According to DD-PBE0 on HSE06 geometries, Ge on Al's site in wurtzite AlN in P63mc (charge 0, spin 1/2, about Cs symmetry, nucleus: Al with 4 N at 1.89 to 1.91 Å, 2.94 Å from the atom with the most spin, mean of 2 alike) (remark: this charge is never the stable one; the isotropic part lacks core polarization) has an isotropic component of the aluminum-27 hyperfine interaction of -10.1 MHz and a ²⁷Al anisotropic hyperfine constant b (A∥ = a + 2b) of 1.43 MHz. At the PBEsol on HSE06 geometries level, V_Al–Cl_O in alpha-aluminum oxide (charge +1, spin 1/2, about C1 symmetry, nucleus: Al with 6 O at 1.80 to 1.98 Å, 1.92 Å from the atom with the most spin) (remark: the ground state is unsure; the isotropic part lacks core polarization) shows an isotropic component of the aluminum-27 hyperfine interaction of -9.49 MHz and a ²⁷Al anisotropic hyperfine constant b (A∥ = a + 2b) of 0.57 MHz.